crystal, symmetry, system, functional, calculated band gap Eg [eV]
tetragonal Ta2RhZn, P4mm, treated as non-magnetic, r2SCAN meta-GGA, 0.00
tetragonal ZrMoGa3, I4/m, treated as non-magnetic, r2SCAN meta-GGA, 0.00